crystal  symmetry  method  result  experimental value
CrB-type NiZr  -  DFT (r2SCAN)  density 7.52 g/cm³; energy above competing phases -68 meV/atom; cohesive energy 5.63 eV/atom; states at Fermi level 0.49 per eV per atom  cohesive energy 5.88 eV per atom (B33 (CrB type))
hexagonal CdCeTl  P6_3/mmc, no. 194  DFT (r2SCAN)  density 9.26 g/cm³; energy above competing phases 44 meV/atom; cohesive energy 2.77 eV/atom; states at Fermi level 0.53 per eV per atom  -
tetragonal Bi2O2Te  I4/mmm, no. 139  DFT (r2SCAN)  density 9.43 g/cm³; energy above competing phases -7 meV/atom; cohesive energy 3.46 eV/atom  -
rhombohedral As2Mg2O8Sr  R-3, no. 148  DFT (r2SCAN)  density 4.36 g/cm³; energy above competing phases 20 meV/atom; cohesive energy 4.90 eV/atom  -
Na2SiO3  Cmc21  DFT (r2SCAN)  density 2.65 g/cm³; energy above competing phases -46 meV/atom; cohesive energy 5.11 eV/atom  density 2.61 g/cm³ (orthorhombic, 293 K)
cubic Ba2NiO6Re  Fm-3m, no. 225  DFT (r2SCAN)  density 7.84 g/cm³; energy above competing phases 30 meV/atom; cohesive energy 5.65 eV/atom; states at Fermi level 0.29 per eV per atom  -
orthorhombic MgN5Ti4  Immm, no. 71  DFT (r2SCAN)  density 4.99 g/cm³; energy above competing phases 7 meV/atom; cohesive energy 6.24 eV/atom; states at Fermi level 0.30 per eV per atom  -
trigonal SbTe2  P-3m1, no. 164  r2SCAN+rVV10  density 6.60 g/cm³; energy above competing phases 68 meV/atom; cohesive energy 2.62 eV/atom; states at Fermi level 0.68 per eV per atom  -
tetragonal BiScSe  P4/nmm, no. 129  DFT (r2SCAN)  density 7.19 g/cm³; energy above competing phases 123 meV/atom; cohesive energy 4.11 eV/atom; states at Fermi level 0.47 per eV per atom  -
orthorhombic AlCuHg2Te4  Pmn2_1, no. 31  r2SCAN+rVV10  density 6.80 g/cm³; energy above competing phases 7 meV/atom; cohesive energy 2.69 eV/atom  -
Bi4Te3Se3  R3m  r2SCAN+rVV10  density 7.56 g/cm³; energy above competing phases 1 meV/atom; cohesive energy 2.95 eV/atom  -
trigonal Bi4GeTe7  P-3m1, no. 164  r2SCAN+D4  density 7.36 g/cm³; energy above competing phases 15 meV/atom  density 7.638 g/cm³ (trigonal, calculated from lattice parameters)
BiTa3O9  P21/m  r2SCAN+rVV10  density 8.98 g/cm³; energy above competing phases 11 meV/atom; cohesive energy 6.92 eV/atom  -
orthorhombic Ga8Ho3Pd3  Immm, no. 71  DFT (r2SCAN)  density 9.13 g/cm³; energy above competing phases -1 meV/atom; states at Fermi level 0.34 per eV per atom  -
scheelite-type YAsO4  I41/a  DFT (r2SCAN)  density 5.40 g/cm³; energy above competing phases 7 meV/atom; cohesive energy 5.67 eV/atom  YAsO4 (chernovite, I41/amd): density 4.866 g/cm³ (single crystal, calculated from X-ray cell)
SrNi2V2O8  I41cd  r2SCAN+U  density 4.67 g/cm³; energy above competing phases -8 meV/atom  -
Tb2O2Se  P-3m1  r2SCAN+rVV10  density 8.22 g/cm³; energy above competing phases -113 meV/atom  -
monoclinic Cu3GaNa4O8  C2/m, no. 12  r2SCAN+U  density 4.58 g/cm³; energy above competing phases 39 meV/atom  -
tetragonal Fe2Si2Y  I4/mmm, no. 139  r2SCAN+rVV10  density 5.51 g/cm³; energy above competing phases -31 meV/atom; cohesive energy 5.36 eV/atom; states at Fermi level 0.27 per eV per atom  -
AlB2-type B2Sc  -  DFT (r2SCAN)  density 3.67 g/cm³; energy above competing phases -463 meV/atom; cohesive energy 6.37 eV/atom; states at Fermi level 0.28 per eV per atom  density 3.642 g/cm³ (AlB2 type)
Np2Ni3Si5  Ibam  DFT (r2SCAN)  density 8.63 g/cm³; energy above competing phases -22 meV/atom; cohesive energy 5.33 eV/atom; states at Fermi level 0.28 per eV per atom  -
CaLaZn10  P6/mmm  DFT (r2SCAN)  density 6.59 g/cm³; energy above competing phases 8 meV/atom; cohesive energy 2.03 eV/atom; states at Fermi level 0.36 per eV per atom  -
monoclinic As4Se5  P2_1, no. 4  DFT (r2SCAN)  density 4.10 g/cm³; energy above competing phases 34 meV/atom; cohesive energy 2.78 eV/atom  -
hexagonal As2CoZr6  P-62m, no. 189  DFT (r2SCAN)  density 7.21 g/cm³; energy above competing phases 11 meV/atom; cohesive energy 5.74 eV/atom; states at Fermi level 0.78 per eV per atom  -
Li2Ga7  R3m  DFT (r2SCAN)  density 4.91 g/cm³; energy above competing phases -27 meV/atom; cohesive energy 2.79 eV/atom  -
cubic Cu7Ni  Fm-3m, no. 225  DFT (r2SCAN)  density 9.24 g/cm³; energy above competing phases 5 meV/atom; states at Fermi level 0.30 per eV per atom  -
tetragonal AgGaTe3Zn  I-42d, no. 122  r2SCAN+rVV10  density 5.88 g/cm³; energy above competing phases 10 meV/atom; cohesive energy 2.94 eV/atom  -
Sc5As4Te  Immm  DFT (r2SCAN)  density 5.04 g/cm³; energy above competing phases 31 meV/atom; cohesive energy 4.94 eV/atom; states at Fermi level 0.21 per eV per atom  -
trigonal LiNaS2Zn  P3m1, no. 156  r2SCAN+rVV10  density 2.96 g/cm³; cohesive energy 3.37 eV/atom  LiNaS2Zn (P-3m1): density 2.885 g/cm³ (calculated from X-ray cell)
orthorhombic Ag3Ga8Tb3  Immm, no. 71  DFT (r2SCAN)  density 8.58 g/cm³; energy above competing phases -1 meV/atom; states at Fermi level 0.20 per eV per atom  -
AlBMo MAB phase  Cmcm, no. 63  DFT (r2SCAN)  density 6.41 g/cm³; energy above competing phases -44 meV/atom; cohesive energy 5.62 eV/atom; states at Fermi level 0.22 per eV per atom  density 6.373 g/cm³
Au3InBi2  Cmcm  r2SCAN+rVV10  density 12.85 g/cm³; energy above competing phases 3 meV/atom; cohesive energy 3.29 eV/atom; states at Fermi level 0.33 per eV per atom  -